DFT-r2SCAN predicts that orthorhombic Y₄Pd₃Cu [Pmm2] has a plasma frequency of 4.1 eV, a square root of the mean-square Fermi velocity of 0.47 ×10⁶ m/s, a ħω_ln of 11 meV, a λ-weighted rms phonon frequency √⟨ω²⟩ of 14 meV, a λ⟨ω²⟩ of 57 meV² and a phonon energy ħω where cumulative λ(ω) reaches λ/2 of 13 meV.